Calculated properties

At the HSE06 level, F on O's site next to interstitial H in HfO2 (Pca21) (charge -1, spin 1/2, on the O site with 3 Hf at a mean 2.10 Å, about C1 symmetry, nucleus: Hf with 7 O at 2.03 to 2.26 Å, 5.88 Å from the atom with the most spin) (remark: this charge is never the stable one; the electron may be partly the host's own) shows an integrated spin magnetization in the atom's Voronoi volume of 0.009 electrons, a s contribution to the site's PAW-sphere spin magnetisation of 0.001 electrons and a d-orbital spin population in the atom's PAW sphere of 0.008 electrons.
At the r²SCAN on HSE06 geometries level, Ag_i in 4H-carborundum (4H polytype, charge 0, spin 1/2, about Cs symmetry, nucleus: Si with 4 C at 1.87 to 1.90 Å and 1 Si at 2.55 Å, 2.55 Å from the atom with the most spin, mean of 2 alike) (remark: this charge is never the stable one) shows an integrated spin magnetization in the atom's Voronoi volume of 0.037 electrons.
According to r²SCAN on HSE06 geometries, Cr_Hf in hafnium zirconate (Pc) (polar orthorhombic phase, Hf and Zr in alternate (001) planes, charge -2, spin 2, about C1 symmetry, nucleus: O with 2 Zr at 2.06 to 2.18 Å and 1 Hf at 2.11 Å, 2.5 Å from the atom with the most spin) has an integrated spin magnetization in the atom's Voronoi volume of 0.040 electrons.